Simulation summary

[r²SCAN+rVV10] P21/c Hf0.5Zr0.5O2 with 3.12% of the cations replaced by Be, charge-balanced by O vacancies at 1.56% site concentration, Zr16Hf15BeO63 SQS supercell, one configuration, matched to the polar phase's (001) plane at 0% biaxial strain, own lowest-energy orientation: mean Z* of Be = 2.02 e, mean Z* of Hf = 5.16 e, mean Z* of Zr = 5.22 e, mean Z* of O = -2.59 e